Simulation summary

Formula  Space group  Functional  Incompressibility [GPa]
CuBGeS4  I-4  PBEsol  68
bismuth antimonate  Cmmm  CHGNet 0.3.0 (machine-learned potential)  131